Computed values

As measured, KCaI3 (Cmcm) has a density of 3.81 g/cm³. r2SCAN+rVV10 gives KCaI3 in Cmcm, orthorhombic a density of 3.88 g/cm³, an energy above the lowest-energy combination of other phases of -10 meV/atom and an energy of cohesion of 3.30 eV atom⁻¹.

r2SCAN+rVV10 predicts that KLaTe2 in R-3m, rhombohedral has a density of 4.69 g/cm³ and an energy of cohesion of 4.28 eV atom⁻¹.

r2SCAN+rVV10 gives V2TeI2 in P-3m1 a density of 5.64 g/cm³, an energy above the lowest-energy combination of other phases of 58 meV/atom and an energy of cohesion of 3.76 eV atom⁻¹.

r²SCAN predicts that Sr2MnIF5 in C2/m, monoclinic has a density of 4.59 g/cm³, an energy above the lowest-energy combination of other phases of 117 meV/atom and an energy of cohesion of 4.72 eV atom⁻¹.

r2SCAN+rVV10 gives Sc(OH)2Br in Pnma, orthorhombic a density of 3.90 g/cm³, an energy above the lowest-energy combination of other phases of 23 meV/atom and an energy of cohesion of 4.75 eV atom⁻¹.

When TlSbTe2 (R-3m) is measured, the density is 7.34 g/cm³ (X-ray density). r2SCAN+rVV10 gives TlSbTe2 in R-3m a density of 7.25 g/cm³, an energy above the lowest-energy combination of other phases of -21 meV/atom and an energy of cohesion of 2.78 eV atom⁻¹.

GGA-PBEsol gives Ni5Be3 in P4/mmm, tetragonal a density of 7.36 g/cm³ and a D(EF) of 0.57 per eV per atom.

r2SCAN+D4 predicts that Li2Ga2Te3 in C2/m has a density of 4.81 g/cm³ and an energy above the lowest-energy combination of other phases of 60 meV/atom.

r²SCAN gives Lu3Ir7CuB2 in C2, monoclinic (nonmagnetic calculation) a density of 16.74 g/cm³, an energy of cohesion of 6.67 eV atom⁻¹ and a D(EF) of 0.444 per eV per atom.

GGA-PBEsol predicts that NiBi2 in Pbcm has a density of 11.32 g/cm³ and a D(EF) of 0.52 per eV per atom.

GGA-PBE gives half-Heusler ErPdBi a density of 10.70 g/cm³ and a D(EF) of 0.02 per eV per atom.

r²SCAN gives BiZn2VO6 in P-1, triclinic a density of 6.22 g/cm³, an energy above the lowest-energy combination of other phases of 3 meV/atom and an energy of cohesion of 4.62 eV atom⁻¹.

r²SCAN gives ScHfRh6Be in F-43m a density of 10.94 g/cm³, an energy above the lowest-energy combination of other phases of 36 meV/atom, an energy of cohesion of 5.92 eV atom⁻¹ and a D(EF) of 0.54 per eV per atom.

r²SCAN predicts that Be2Al2O5 in C2/c, monoclinic has a density of 3.52 g/cm³, an energy above the lowest-energy combination of other phases of 108 meV/atom and an energy of cohesion of 6.29 eV atom⁻¹.

GGA-PBE gives Cs2KTaS4 in I-42m, tetragonal a density of 3.53 g/cm³, an energy above the lowest-energy combination of other phases of 53 meV/atom and an energy of cohesion of 4.10 eV atom⁻¹.

GGA-PBE gives Sc2AlSi in Fm-3m, cubic a density of 3.22 g/cm³, an energy above the lowest-energy combination of other phases of 270 meV/atom, an energy of cohesion of 4.46 eV atom⁻¹ and a D(EF) of 0.75 per eV per atom.

r2SCAN+rVV10 gives TiMo in Cmme, orthorhombic a density of 7.42 g/cm³, an energy of cohesion of 5.46 eV atom⁻¹ and a D(EF) of 1.26 per eV per atom.

GGA-PBEsol predicts that Rb2MgZnBr6 in P4/m, tetragonal has a density of 4.29 g/cm³.

r²SCAN gives Hf4Nb2N5 in R-3m, rhombohedral a density of 12.00 g/cm³, an energy of cohesion of 7.27 eV atom⁻¹ and a D(EF) of 0.36 per eV per atom.

r2SCAN+U predicts that V2IBr5 in Cm has a density of 4.22 g/cm³ and an energy above the lowest-energy combination of other phases of 11 meV/atom.

rev-vdW-DF2 predicts that KAuTe in P6_3/mmc, hexagonal has a density of 6.50 g/cm³, an energy above the lowest-energy combination of other phases of -57 meV/atom and a D(EF) of 0.03 per eV per atom.

r²SCAN predicts that CrV2AsSe2 in Cmcm, orthorhombic has a density of 6.01 g/cm³, an energy above the lowest-energy combination of other phases of 46 meV/atom, an energy of cohesion of 4.25 eV atom⁻¹ and a D(EF) of 0.07 per eV per atom.

As measured, BiB3O6 (C2) has a density of 4.9 g/cm³. r2SCAN+rVV10 gives BiB3O6 in C2, monoclinic a density of 5.19 g/cm³, an energy above the lowest-energy combination of other phases of 37 meV/atom and an energy of cohesion of 6.19 eV atom⁻¹.

GGA-PBE gives B19 MoIr a density of 15.99 g/cm³, an energy above the lowest-energy combination of other phases of -105 meV/atom, an energy of cohesion of 7.16 eV atom⁻¹ and a D(EF) of 0.69 per eV per atom.